Simulation summary

At the DFT-LDA level, a (001)-oriented cubic CuSe$_2$ surface in Pa$\bar{3}$ (film thickness 6.1 Å) shows a WF of 5.4 eV. According to DFT-LDA, the (100) surface of La2Co2O3Se2 in I4/mmm (6.0 Å film) (remark: not the ground state; doubtful) has a WF of 3.6 eV.